Relaxed structures from a DFT study of Cl substituting for Cu at the coincidence interface of Al-terminated θ-CuAl2(001) with Ta-terminated WC-type TaN(0001)

They can include metastable forms and reference structures, such as a clean host or a free molecule. Learned potentials proposed many of the starting structures, and made any amorphous part.

A slab (Al62ClCu30N45Ta60), relaxed in r2SCAN with the first 48 atoms held:
198
Lattice="6.0007 6.0007 0 -12.0015 6.0007 0 0 0 35.52" pbc="T T F"
N 1.68 2.054 13.746
N -9.531 5.256 13.701
N -1.928 5.659 13.749
N 5.671 6.046 13.747
N -4.745 6.469 13.737
N -7.523 7.259 13.728
N -5.535 9.249 13.729
N -1.137 2.862 13.8
N -3.934 3.651 13.75
N 3.668 4.057 13.757
N -6.737 4.447 13.77
N 0.883 4.844 13.791
N 2.879 6.842 13.792
N 0.071 7.654 13.776
N -2.721 8.462 13.771
Ta -2.366 4.076 15.233
Ta -5.137 4.861 15.187
Ta -7.973 5.676 15.172
Ta -0.339 6.023 15.22
Ta -10.721 6.429 15.155
Ta -3.154 6.846 15.186
Ta 1.687 8.048 15.224
Ta -8.712 8.436 15.191
Ta -3.969 9.682 15.174
Ta -6.727 10.421 15.196
Ta -1.525 1.22 15.271
Ta 0.488 3.234 15.269
Ta 2.478 5.23 15.32
Ta -5.948 7.657 15.251
Ta -1.124 8.832 15.311
Cu -6.841 4.748 17.242
Cu -3.059 8.53 17.239
Cu -9.945 7.494 17.337
Cu -5.804 11.642 17.342
Cu -2.603 2.602 17.419
Cu -0.912 4.29 17.423
Al -4.739 3.614 17.632
Al -9.335 5.018 17.601
Al -1.927 6.425 17.613
Al -4.758 6.456 17.589
Al 0.818 6.852 17.598
Al -8.035 9.699 17.561
Al -7.471 7.071 17.698
Al -5.394 9.16 17.7
Al -0.283 1.967 17.804
Al 1.44 4.119 17.8
Al 3.557 6.237 17.795
Al -1.16 8.836 18.72
Ta -1.534 1.257 6.513
Ta 0.467 3.257 6.513
Ta -2.331 4.054 6.514
Ta -5.13 4.853 6.507
Ta 2.467 5.257 6.514
Ta -7.932 5.655 6.5
Ta -0.331 6.055 6.515
Ta -10.735 6.457 6.503
Ta -3.13 6.854 6.507
Ta -5.932 7.655 6.5
Ta 1.669 8.055 6.515
Ta -8.734 8.458 6.503
Ta -1.129 8.854 6.508
Ta -3.931 9.655 6.5
Ta -6.734 10.458 6.504
N 1.665 2.059 7.98
N -1.133 2.856 7.989
N -3.932 3.654 7.987
N 3.665 4.058 7.981
N -6.732 4.454 7.979
N 0.868 4.856 7.99
N -9.534 5.257 7.973
N -1.931 5.655 7.987
N 5.665 6.058 7.98
N -4.732 6.455 7.978
N 2.868 6.856 7.99
N -7.534 7.257 7.973
N 0.069 7.655 7.988
N -2.731 8.455 7.979
N -5.534 9.258 7.973
Ta -1.528 1.251 9.416
Ta 0.472 3.252 9.415
Ta -2.326 4.05 9.414
Ta -5.126 4.849 9.405
Ta 2.473 5.251 9.417
Ta -7.927 5.65 9.396
Ta -0.326 6.05 9.416
Ta -10.729 6.452 9.398
Ta -3.125 6.85 9.405
Ta -5.927 7.65 9.397
Ta 1.674 8.05 9.416
Ta -8.729 8.452 9.401
Ta -1.125 8.849 9.409
Ta -3.927 9.65 9.396
Ta -6.729 10.452 9.401
N -9.531 5.253 10.846
N 1.668 2.058 10.859
N -1.13 2.853 10.878
N -3.93 3.651 10.87
N 3.667 4.057 10.863
N -6.73 4.449 10.861
N 0.871 4.853 10.88
N -1.928 5.653 10.87
N 5.666 6.056 10.86
N -4.731 6.454 10.858
N 2.871 6.853 10.88
N -7.53 7.255 10.851
N 0.07 7.653 10.875
N -2.726 8.453 10.861
N -5.532 9.254 10.851
Ta -1.528 1.252 12.337
Ta 0.471 3.251 12.336
Ta -2.327 4.05 12.325
Ta -5.129 4.849 12.311
Ta 2.473 5.251 12.34
Ta -7.926 5.649 12.294
Ta -0.324 6.051 12.329
Ta -10.73 6.453 12.293
Ta -3.126 6.852 12.31
Ta -5.928 7.652 12.303
Ta 1.673 8.048 12.33
Ta -8.728 8.453 12.304
Ta -1.126 8.85 12.333
Ta -3.925 9.65 12.295
Ta -6.73 10.452 12.305
Cu -3.765 1.959 19.334
Cu -9.175 8.407 19.332
Cu -6.73 10.845 19.315
Cu -6.298 5.284 19.423
Cu -0.312 5.441 19.382
Cu -3.543 8.014 19.458
Al -2.281 3.944 19.84
Al -10.63 6.305 19.888
Al -1.482 1.155 20.379
Al 0.532 3.195 20.417
Al -8.664 4.335 20.596
Al -4.214 5.95 20.647
Al -7.407 7.215 20.646
Al -5.46 9.165 20.645
Al -5.497 3.146 20.688
Al 3.389 4.296 20.704
Al 1.558 6.132 20.749
Al -1.446 7.205 20.759
Cu -3.42 2.225 21.695
Cu -9.535 8.096 21.668
Cu -6.428 11.227 21.656
Cu -6.489 5.184 21.77
Cu -0.491 5.153 21.785
Cu -3.492 8.186 21.844
Al -4.374 4.252 22.816
Al 0.451 1.211 22.868
Al -1.414 3.164 22.929
Al -8.598 6.079 22.923
Al 3.496 6.193 22.899
Al -5.574 7.277 22.924
Al -1.435 9.123 22.92
Al -7.508 9.169 22.863
Al 1.553 4.187 22.984
Al -2.502 6.119 22.977
Al 0.504 7.217 23
Al -4.511 10.175 23.104
Cu -3.503 2.289 24.118
Cu -6.34 5.173 24.129
Cu -9.536 8.156 24.094
Cu -6.541 11.229 24.103
Cu -0.376 5.21 24.281
Cu -3.528 8.148 24.292
Cu -6.09 8.914 24.867
Al -8.466 4.311 25.142
Al -1.377 1.251 25.233
Al 1.779 6.108 25.277
Al -10.475 6.195 25.338
Al -7.695 7.053 25.312
Al -0.15 8.425 25.445
Cu -1.869 3.73 25.478
Al 3.566 3.996 25.466
Al -4.258 4.405 25.486
Al 0.717 3.037 25.552
Al -2.264 6.474 25.584
Al -4.961 6.944 26.011
Cu -4.272 9.353 26.428
Cu -6.519 5.019 26.489
Cu -3.505 2.213 26.579
Cu -6.321 10.951 26.587
Al -0.374 5.143 26.883
Al -6.667 8.587 27.443
Al 3.721 6.106 27.518
Al 0.571 0.987 27.782
Al -1.318 2.782 27.767
Al 1.943 4.1 27.812
Al -8.578 6.535 27.806
Al -3.017 5.113 27.926
Al -2.196 9.872 27.869
Al -5.287 3.448 28.011
Al 1.238 6.792 28.059
Al -1.371 7.372 28.053
Al -5.862 6.067 28.649
Al -4.726 10.562 28.608
Al -4.01 7.965 28.66
Cl 2.148 3.244 29.794

A slab (Al62Cu31N45Ta60), relaxed in r2SCAN with the first 48 atoms held:
198
Lattice="6.0007 6.0007 0 -12.0015 6.0007 0 0 0 35.52" pbc="T T F"
N 1.68 2.054 13.746
N -9.531 5.256 13.701
N -1.928 5.659 13.749
N 5.671 6.046 13.747
N -4.745 6.469 13.737
N -7.523 7.259 13.728
N -5.535 9.249 13.729
N -1.137 2.862 13.8
N -3.934 3.651 13.75
N 3.668 4.057 13.757
N -6.737 4.447 13.77
N 0.883 4.844 13.791
N 2.879 6.842 13.792
N 0.071 7.654 13.776
N -2.721 8.462 13.771
Ta -2.366 4.076 15.233
Ta -5.137 4.861 15.187
Ta -7.973 5.676 15.172
Ta -0.339 6.023 15.22
Ta -10.721 6.429 15.155
Ta -3.154 6.846 15.186
Ta 1.687 8.048 15.224
Ta -8.712 8.436 15.191
Ta -3.969 9.682 15.174
Ta -6.727 10.421 15.196
Ta -1.525 1.22 15.271
Ta 0.488 3.234 15.269
Ta 2.478 5.23 15.32
Ta -5.948 7.657 15.251
Ta -1.124 8.832 15.311
Cu -6.841 4.748 17.242
Cu -3.059 8.53 17.239
Cu -9.945 7.494 17.337
Cu -5.804 11.642 17.342
Cu -2.603 2.602 17.419
Cu -0.912 4.29 17.423
Al -4.739 3.614 17.632
Al -9.335 5.018 17.601
Al -1.927 6.425 17.613
Al -4.758 6.456 17.589
Al 0.818 6.852 17.598
Al -8.035 9.699 17.561
Al -7.471 7.071 17.698
Al -5.394 9.16 17.7
Al -0.283 1.967 17.804
Al 1.44 4.119 17.8
Al 3.557 6.237 17.795
Al -1.16 8.836 18.72
Ta -1.534 1.257 6.514
Ta 0.467 3.257 6.513
Ta -2.331 4.054 6.514
Ta -5.13 4.853 6.507
Ta 2.467 5.257 6.514
Ta -7.932 5.655 6.5
Ta -0.331 6.055 6.515
Ta -10.735 6.457 6.503
Ta -3.13 6.854 6.507
Ta -5.932 7.655 6.5
Ta 1.669 8.055 6.515
Ta -8.734 8.458 6.504
Ta -1.129 8.854 6.508
Ta -3.931 9.655 6.5
Ta -6.734 10.458 6.504
N 1.665 2.059 7.98
N -1.133 2.856 7.989
N -3.932 3.654 7.987
N 3.665 4.058 7.981
N -6.732 4.454 7.979
N 0.868 4.856 7.99
N -9.534 5.257 7.973
N -1.931 5.655 7.987
N 5.665 6.059 7.98
N -4.732 6.455 7.978
N 2.868 6.856 7.99
N -7.534 7.257 7.973
N 0.069 7.655 7.988
N -2.731 8.455 7.979
N -5.534 9.258 7.973
Ta -1.528 1.251 9.416
Ta 0.472 3.252 9.415
Ta -2.326 4.05 9.414
Ta -5.126 4.849 9.405
Ta 2.473 5.251 9.417
Ta -7.927 5.65 9.396
Ta -0.326 6.05 9.416
Ta -10.729 6.452 9.399
Ta -3.125 6.85 9.405
Ta -5.927 7.65 9.397
Ta 1.674 8.05 9.416
Ta -8.729 8.452 9.401
Ta -1.125 8.849 9.409
Ta -3.927 9.65 9.396
Ta -6.729 10.452 9.401
N -9.531 5.253 10.846
N 1.667 2.058 10.859
N -1.131 2.853 10.879
N -3.93 3.651 10.87
N 3.667 4.057 10.863
N -6.73 4.449 10.861
N 0.871 4.853 10.88
N -1.928 5.653 10.87
N 5.666 6.056 10.86
N -4.731 6.454 10.858
N 2.871 6.853 10.88
N -7.53 7.255 10.851
N 0.07 7.653 10.875
N -2.726 8.454 10.861
N -5.532 9.254 10.851
Ta -1.528 1.252 12.337
Ta 0.471 3.251 12.336
Ta -2.327 4.05 12.325
Ta -5.129 4.849 12.311
Ta 2.473 5.251 12.34
Ta -7.926 5.649 12.295
Ta -0.324 6.051 12.329
Ta -10.73 6.453 12.293
Ta -3.126 6.852 12.31
Ta -5.928 7.651 12.303
Ta 1.673 8.048 12.33
Ta -8.728 8.453 12.305
Ta -1.126 8.85 12.333
Ta -3.925 9.65 12.295
Ta -6.73 10.452 12.306
Cu -3.78 1.959 19.343
Cu -9.16 8.388 19.331
Cu -6.702 10.827 19.318
Cu -0.325 5.449 19.368
Cu -3.555 7.99 19.442
Cu -6.296 5.248 19.451
Al -2.283 3.933 19.856
Al -10.608 6.283 19.898
Al -1.476 1.125 20.375
Al 0.546 3.18 20.378
Al -7.412 7.177 20.649
Al -5.461 9.124 20.649
Al -2.645 10.293 20.623
Al -5.489 3.161 20.737
Al 3.398 4.291 20.68
Al -4.249 5.949 20.68
Al -1.45 7.222 20.739
Al 1.539 6.112 20.751
Cu -3.421 2.203 21.7
Cu -9.554 8.069 21.67
Cu -6.382 11.212 21.676
Cu -0.541 5.109 21.753
Cu -6.469 5.179 21.847
Cu -3.496 8.174 21.855
Al -7.483 9.108 22.768
Al 0.429 1.205 22.919
Al 1.489 4.187 22.931
Al 3.527 6.099 22.86
Al -2.522 6.168 22.911
Al -5.529 7.225 22.939
Al -1.462 3.105 22.97
Al -4.346 4.208 22.986
Al -8.607 6.058 22.955
Al 0.435 7.207 22.991
Al -1.474 9.149 22.954
Al -4.476 10.126 23.147
Cu -3.526 2.039 24.111
Cu -9.592 8.157 24.105
Cu -6.441 11.204 24.201
Cu -6.332 5.204 24.27
Cu -0.592 5.188 24.25
Cu -3.599 8.092 24.527
Cu -6.13 8.857 24.738
Al 3.428 4.219 25.004
Al -1.524 1.097 25.212
Al -8.475 4.317 25.181
Al -1.254 7.487 25.161
Al -3.5 5.616 25.252
Al -7.75 7.074 25.339
Al 0.468 3.166 25.361
Al -5.159 3.322 25.426
Al 1.464 6.067 25.351
Cu -2.131 3.533 25.479
Al -10.528 6.368 25.503
Cu -4.622 9.945 26.278
Al -5.316 7.271 26.354
Cu -9.297 8.48 26.745
Cu -3.534 1.852 26.801
Cu -6.624 5.072 26.754
Al -0.937 5.278 26.797
Cu 5.63 5.83 27.082
Al -6.939 9.379 27.197
Al 3.237 5.472 27.373
Al -2.894 7.252 27.497
Al -1.171 2.333 27.601
Al -3.323 4.178 27.64
Al -0.458 8.56 27.567
Al -2.635 10.109 27.877
Al 1.038 3.872 28.029
Al -7.723 6.896 28.12
Al 0.969 6.487 28.241
Al -10.728 7.245 28.312
Al -5.125 5.732 28.636
Al -4.985 10.719 28.846
Al -5.32 8.206 29.06

A slab (Al62ClCu30N45Ta60), relaxed in r2SCAN with the first 48 atoms held:
198
Lattice="6.0007 6.0007 0 -12.0015 6.0007 0 0 0 35.52" pbc="T T F"
N 1.68 2.054 13.746
N -9.531 5.256 13.701
N -1.928 5.659 13.749
N 5.671 6.046 13.747
N -4.745 6.469 13.737
N -7.523 7.259 13.728
N -5.535 9.249 13.729
N -1.137 2.862 13.8
N -3.934 3.651 13.75
N 3.668 4.057 13.757
N -6.737 4.447 13.77
N 0.883 4.844 13.791
N 2.879 6.842 13.792
N 0.071 7.654 13.776
N -2.721 8.462 13.771
Ta -2.366 4.076 15.233
Ta -5.137 4.861 15.187
Ta -7.973 5.676 15.172
Ta -0.339 6.023 15.22
Ta -10.721 6.429 15.155
Ta -3.154 6.846 15.186
Ta 1.687 8.048 15.224
Ta -8.712 8.436 15.191
Ta -3.969 9.682 15.174
Ta -6.727 10.421 15.196
Ta -1.525 1.22 15.271
Ta 0.488 3.234 15.269
Ta 2.478 5.23 15.32
Ta -5.948 7.657 15.251
Ta -1.124 8.832 15.311
Cu -6.841 4.748 17.242
Cu -3.059 8.53 17.239
Cu -9.945 7.494 17.337
Cu -5.804 11.642 17.342
Cu -2.603 2.602 17.419
Cu -0.912 4.29 17.423
Al -4.739 3.614 17.632
Al -9.335 5.018 17.601
Al -1.927 6.425 17.613
Al -4.758 6.456 17.589
Al 0.818 6.852 17.598
Al -8.035 9.699 17.561
Al -7.471 7.071 17.698
Al -5.394 9.16 17.7
Al -0.283 1.967 17.804
Al 1.44 4.119 17.8
Al 3.557 6.237 17.795
Al -1.16 8.836 18.72
Ta -1.534 1.257 6.514
Ta 0.467 3.257 6.514
Ta -2.331 4.054 6.514
Ta -5.13 4.853 6.507
Ta 2.467 5.257 6.514
Ta -7.932 5.655 6.5
Ta -0.331 6.055 6.515
Ta -10.735 6.458 6.503
Ta -3.13 6.854 6.507
Ta -5.932 7.655 6.5
Ta 1.669 8.055 6.515
Ta -8.734 8.458 6.504
Ta -1.129 8.854 6.508
Ta -3.931 9.655 6.5
Ta -6.734 10.458 6.504
N 1.665 2.059 7.98
N -1.133 2.856 7.989
N -3.932 3.654 7.987
N 3.665 4.059 7.981
N -6.732 4.454 7.979
N 0.868 4.857 7.99
N -9.534 5.257 7.973
N -1.931 5.655 7.987
N 5.665 6.059 7.98
N -4.732 6.455 7.978
N 2.868 6.856 7.99
N -7.534 7.258 7.973
N 0.069 7.655 7.988
N -2.731 8.455 7.979
N -5.534 9.258 7.973
Ta -1.528 1.251 9.416
Ta 0.472 3.252 9.416
Ta -2.326 4.05 9.415
Ta -5.126 4.849 9.405
Ta 2.473 5.252 9.417
Ta -7.927 5.65 9.396
Ta -0.326 6.05 9.416
Ta -10.729 6.452 9.399
Ta -3.126 6.85 9.405
Ta -5.927 7.651 9.397
Ta 1.674 8.05 9.416
Ta -8.729 8.453 9.401
Ta -1.125 8.849 9.409
Ta -3.926 9.65 9.396
Ta -6.729 10.452 9.401
N -9.531 5.253 10.846
N 1.668 2.058 10.859
N -1.13 2.853 10.879
N -3.93 3.651 10.87
N 3.667 4.057 10.863
N -6.73 4.449 10.861
N 0.871 4.853 10.88
N -1.928 5.653 10.87
N 5.666 6.056 10.86
N -4.731 6.454 10.858
N 2.871 6.853 10.88
N -7.53 7.255 10.851
N 0.071 7.653 10.875
N -2.726 8.454 10.861
N -5.532 9.254 10.851
Ta -1.528 1.252 12.337
Ta 0.471 3.251 12.337
Ta -2.327 4.05 12.325
Ta -5.129 4.849 12.311
Ta 2.473 5.251 12.34
Ta -7.926 5.649 12.295
Ta -0.324 6.051 12.329
Ta -10.73 6.454 12.293
Ta -3.126 6.853 12.31
Ta -5.928 7.652 12.303
Ta 1.673 8.048 12.33
Ta -8.728 8.453 12.305
Ta -1.126 8.851 12.333
Ta -3.925 9.65 12.295
Ta -6.73 10.452 12.306
Cu -3.778 1.965 19.347
Cu -9.144 8.39 19.323
Cu -6.738 10.856 19.314
Cu -0.324 5.453 19.351
Cu -6.271 5.242 19.453
Cu -3.554 8.017 19.461
Al -2.275 3.925 19.864
Al -10.619 6.285 19.896
Al -1.51 1.147 20.394
Al 0.533 3.16 20.396
Al -8.643 4.35 20.617
Al -7.374 7.179 20.645
Al -5.478 9.154 20.644
Al -5.521 3.133 20.749
Al 3.391 4.281 20.704
Al -4.22 5.975 20.706
Al 1.53 6.101 20.732
Al -1.473 7.21 20.751
Cu -9.495 8.059 21.645
Cu -3.481 2.174 21.728
Cu -0.592 5.097 21.703
Cu -6.447 11.211 21.656
Cu -6.451 5.184 21.846
Cu -3.499 8.211 21.855
Al 0.495 1.176 22.785
Al -1.435 3.041 22.868
Al 1.554 4.134 22.876
Al -4.298 4.264 22.877
Al 3.448 6.144 22.91
Al -7.461 9.144 22.858
Al -8.547 6.038 22.97
Al 0.423 7.143 22.961
Al -5.527 7.237 23.015
Al -1.457 9.128 22.955
Al -2.523 6.227 23.063
Al -4.521 10.181 23.063
Cu -3.54 2.223 24.142
Cu -0.425 5.051 24.095
Cu -9.474 8.099 24.071
Cu -6.564 11.263 24.099
Cu -6.314 5.075 24.248
Cu -3.546 8.202 24.346
Cu -6.008 8.979 24.892
Al 0.53 2.993 25.148
Al 1.634 5.932 25.225
Al -10.482 6.087 25.17
Al -1.571 1.24 25.313
Al -8.381 4.252 25.299
Al -0.04 8.44 25.32
Al 3.593 4.04 25.379
Al -7.595 7.037 25.352
Al -4.155 4.327 25.549
Cl -1.911 5.1 25.995
Al -4.974 7.04 26.072
Al -2.304 7.596 26.387
Cu -3.77 2.054 26.528
Cu -6.42 11.229 26.62
Cu -6.35 5.03 26.676
Cu -9.498 7.965 26.676
Cu -4.332 9.597 26.666
Al -6.754 8.911 27.382
Al -0.072 1.822 27.532
Al 1.723 4.119 27.461
Al 3.557 6.066 27.714
Al -10.321 5.777 27.834
Al 0.847 6.607 27.861
Al -0.829 4.494 28.126
Al -2.135 9.94 28.085
Al -5.151 3.374 28.195
Al -7.923 6.688 28.157
Al -3.88 7.938 28.564
Al -2.587 2.519 28.731
Al -5.585 6.021 28.847
Al -1.37 7.373 29.003
Al -3.112 5.175 29.34

A slab (Al62ClCu30N45Ta60), relaxed in r2SCAN with the first 48 atoms held:
198
Lattice="6.0007 6.0007 0 -12.0015 6.0007 0 0 0 35.52" pbc="T T F"
N 1.68 2.054 13.746
N -9.531 5.256 13.701
N -1.928 5.659 13.749
N 5.671 6.046 13.747
N -4.745 6.469 13.737
N -7.523 7.259 13.728
N -5.535 9.249 13.729
N -1.137 2.862 13.8
N -3.934 3.651 13.75
N 3.668 4.057 13.757
N -6.737 4.447 13.77
N 0.883 4.844 13.791
N 2.879 6.842 13.792
N 0.071 7.654 13.776
N -2.721 8.462 13.771
Ta -2.366 4.076 15.233
Ta -5.137 4.861 15.187
Ta -7.973 5.676 15.172
Ta -0.339 6.023 15.22
Ta -10.721 6.429 15.155
Ta -3.154 6.846 15.186
Ta 1.687 8.048 15.224
Ta -8.712 8.436 15.191
Ta -3.969 9.682 15.174
Ta -6.727 10.421 15.196
Ta -1.525 1.22 15.271
Ta 0.488 3.234 15.269
Ta 2.478 5.23 15.32
Ta -5.948 7.657 15.251
Ta -1.124 8.832 15.311
Cu -6.841 4.748 17.242
Cu -3.059 8.53 17.239
Cu -9.945 7.494 17.337
Cu -5.804 11.642 17.342
Cu -2.603 2.602 17.419
Cu -0.912 4.29 17.423
Al -4.739 3.614 17.632
Al -9.335 5.018 17.601
Al -1.927 6.425 17.613
Al -4.758 6.456 17.589
Al 0.818 6.852 17.598
Al -8.035 9.699 17.561
Al -7.471 7.071 17.698
Al -5.394 9.16 17.7
Al -0.283 1.967 17.804
Al 1.44 4.119 17.8
Al 3.557 6.237 17.795
Al -1.16 8.836 18.72
Ta -1.534 1.257 6.514
Ta 0.467 3.257 6.513
Ta -2.331 4.054 6.514
Ta -5.13 4.853 6.507
Ta 2.467 5.257 6.514
Ta -7.932 5.655 6.5
Ta -0.331 6.055 6.515
Ta -10.735 6.458 6.503
Ta -3.13 6.854 6.507
Ta -5.932 7.655 6.5
Ta 1.669 8.055 6.515
Ta -8.734 8.458 6.504
Ta -1.129 8.854 6.508
Ta -3.931 9.655 6.5
Ta -6.734 10.458 6.504
N 1.665 2.059 7.98
N -1.133 2.856 7.989
N -3.932 3.654 7.987
N 3.665 4.059 7.981
N -6.732 4.454 7.979
N 0.868 4.856 7.99
N -9.534 5.257 7.973
N -1.931 5.655 7.987
N 5.665 6.059 7.98
N -4.732 6.455 7.978
N 2.867 6.856 7.99
N -7.534 7.258 7.973
N 0.069 7.655 7.988
N -2.731 8.455 7.979
N -5.534 9.258 7.973
Ta -1.528 1.251 9.416
Ta 0.472 3.252 9.416
Ta -2.326 4.05 9.414
Ta -5.126 4.849 9.405
Ta 2.473 5.251 9.417
Ta -7.927 5.65 9.396
Ta -0.326 6.05 9.416
Ta -10.729 6.452 9.399
Ta -3.126 6.85 9.405
Ta -5.927 7.65 9.397
Ta 1.674 8.05 9.416
Ta -8.729 8.452 9.401
Ta -1.125 8.849 9.409
Ta -3.927 9.65 9.396
Ta -6.729 10.452 9.401
N -9.531 5.253 10.846
N 1.668 2.058 10.859
N -1.131 2.853 10.879
N -3.93 3.651 10.87
N 3.667 4.057 10.863
N -6.73 4.449 10.861
N 0.871 4.853 10.88
N -1.928 5.653 10.87
N 5.666 6.056 10.86
N -4.731 6.454 10.858
N 2.87 6.853 10.88
N -7.53 7.255 10.851
N 0.07 7.653 10.875
N -2.726 8.454 10.861
N -5.532 9.254 10.851
Ta -1.529 1.252 12.337
Ta 0.471 3.251 12.336
Ta -2.327 4.05 12.325
Ta -5.129 4.849 12.311
Ta 2.473 5.251 12.34
Ta -7.926 5.649 12.295
Ta -0.324 6.051 12.329
Ta -10.731 6.453 12.293
Ta -3.126 6.853 12.31
Ta -5.928 7.652 12.303
Ta 1.672 8.048 12.33
Ta -8.728 8.453 12.305
Ta -1.126 8.85 12.333
Ta -3.925 9.65 12.295
Ta -6.73 10.452 12.306
Cu -3.772 1.935 19.337
Cu -9.161 8.406 19.327
Cu -6.72 10.824 19.316
Cu -6.267 5.267 19.43
Cu -0.314 5.459 19.374
Cu -3.542 7.988 19.456
Al -2.256 3.914 19.829
Al -10.619 6.3 19.874
Al -1.468 1.138 20.365
Al 0.548 3.179 20.399
Al -7.401 7.198 20.643
Al -2.67 10.321 20.614
Al -5.471 3.16 20.715
Al 3.428 4.257 20.735
Al -4.208 5.935 20.702
Al -5.459 9.131 20.666
Al 1.557 6.109 20.769
Al -1.446 7.232 20.788
Cu -6.39 11.227 21.65
Cu -3.4 2.205 21.685
Cu -9.513 8.071 21.665
Cu -0.524 5.139 21.752
Cu -6.467 5.18 21.778
Cu -3.485 8.167 21.857
Al 0.448 1.252 22.852
Al 1.519 4.158 22.925
Al 3.505 6.129 22.888
Al -7.411 9.136 22.911
Al -1.444 3.152 22.96
Al -4.324 4.201 22.951
Al -8.566 6.053 22.965
Al -5.497 7.245 23.02
Al 0.434 7.243 23.037
Al -1.505 9.161 22.995
Al -2.501 6.15 23.068
Al -4.475 10.131 23.112
Cu -3.48 2.089 24.096
Cu -6.423 5.172 24.128
Cu -9.498 8.145 24.072
Cu -6.499 11.262 24.061
Cu -0.464 5.193 24.218
Cu -3.564 8.163 24.453
Al -4.191 5.839 25.144
Cu -5.875 9.098 25.086
Al 0.467 3.073 25.249
Cu -2.46 4.016 25.249
Al 3.503 4.185 25.238
Al -10.391 6.085 25.238
Al -7.476 7.179 25.239
Al -1.455 1.253 25.253
Al -5.372 3.188 25.255
Al 1.605 6.098 25.35
Al -1.419 7.37 25.31
Al -8.381 4.249 25.357
Cu -6.316 5.203 26.525
Cu -6.386 11.209 26.518
Cu -9.407 8.084 26.57
Cu -3.571 2.135 26.682
Al -0.7 5.204 26.694
Al -5.313 7.429 26.966
Al -4.394 9.905 27.096
Al 0.518 1.25 27.497
Al 1.649 4.071 27.515
Al -3.37 4.867 27.506
Al 3.619 6.045 27.541
Al -7.308 9.211 27.483
Al -1.432 2.864 27.581
Al -5.472 3.198 27.967
Al -7.881 6.698 27.951
Al 1.084 6.587 28.089
Al -1.507 7.308 28.114
Al -7.949 4.082 28.222
Al -5.608 5.611 29.041
Al -3.851 7.85 29.106
Cl -4.2 8.747 31.011
